Simulation summary

Formula & Symmetry & System & Method & Remark & Volume [Å³/atom] \\
\hline
YAuOS & Cmme & - & MACE-MPA-0+D3(BJ) (machine-learned potential) & - & 16.9 \\
Hf₄PbGeAs₆ & I4̄2m & - & PET-OMat-S (machine-learned potential) & - & 20.1 \\
MgSc₂In & Fm3̄m & - & SevenNet-l3i5 (machine-learned potential) & - & 22.6 \\
CsIrS2 & P-3m1 & - & optB86b-vdW & - & 22.6 \\
PtNiCuAl3 & P4mm & - & HSE12 & - & 13.1 \\
chalcopyrite CdSnAs₂ & - & +2% [110] uniaxial strain & HISS & - & 28.0 \\
Zr₃C₂P & P6₃/mmc & - & GGA-PBEsol & - & 14.5 \\
MgCdZn₂Te₄ & R3m & - & r²SCAN-L & - & 31.6 \\
In₅GaAsPSb₄ & Cm & - & HISS+SOC & - & 30.5 \\
BaRh₂Cu₃ & P6/mmm & - & r²SCAN+SOC & - & 16.7 \\
Sb₂Te₂SeS & P1̄ & - & r²SCAN & doubtful: this method may have relaxed the cell to another structure than the given one & 32.2 \\
Ti₂AgAl₃ & Cmmm & - & HSE06 & - & 16.1 \\